- Sn2Ge3O8 (space group C2/m): MACE-MPA-0 (machine-learned potential) heat of formation -1.69 eV per atom
- NiPt3Te4 (space group Fmmm), +2% biaxial strain in the (001) plane: WC average DOS within approximately ±0.2 eV of the Fermi level 0.252 states/eV per atom
- ordered Y3Ag2Al0.5Ga0.5 (space group C2/m, no. 12), +1.6% biaxial strain in the (010) plane: HSE06 hybrid DFT calculated energy gap 0.00 eV
- Ni3Pt5Si4 (space group C2): optPBE-vdW calculated energy gap 0.00 eV